| Formula | Case | Functional | Remark | Energy relative to AbA Bc stacking [meV per unit cell] | Perpendicular distance between facing atomic planes of neighbouring layers [angstrom] | ΔV (top vacuum − bottom vacuum) [mV] |
|---|---|---|---|---|---|---|
| parallel bilayer of boron phosphide on MoS2 with its upper layer shifted 5/6 of the cell's long diagonal from AbA Ab stacking | sites lettered from the bottom, anions in capitals, strained to a common lattice, AbA Bc is at 1/3 | r²SCAN+rVV10 | not checked against measurements | 37.40 | 3.631 | 147.5 |